Calculated properties

* Ti4Ni4Si7 [I4/mmm]: PBE volume per atom 13 Å^3/atom
* MnFe4Ni11 [Cm], -1.2% biaxial strain in the (010) plane: PBE magnetic moment per atom 1.3 μB/atom
* monoclinic InGa5P3As3 [Pm]: GFN1-xTB (tight binding) volume per atom 23 Å^3/atom
* trigonal Ge6Si5C [P3m1]: SevenNet-0 (machine-learned potential) E_form 0.2 eV per atom